First-principles data

compound; space group; theory; compression modulus [GPa]; experiment
In4NAs2P; P3m1; DFT (PBEsol); 66; -
ordered GaTe0.75Se0.25; P3m1; rVV10; 27; -
BaCuAs; P-6m2; PET-OMat-S (machine-learned potential); 51; -
TaNbMo; I4/mmm; SevenNet-0 (machine-learned potential); 215; TaNbMo (bcc, Im-3m): bulk modulus 174 GPa (polycrystal, as laser-clad deposit, some gas porosity)
Au2SiSb; R3m; DFT (PBEsol); 103; -
La2Rh3Ni; R-3m; MACE-MPA-0 (machine-learned potential); 122; -
ordered Ba0.25Sr0.25Ca0.5NiSi; I4mm; PET-OMat-S (machine-learned potential); 35; -
ordered Zn0.25Cd0.5Hg0.25S; P-42m; DFT (PBEsol); 65; -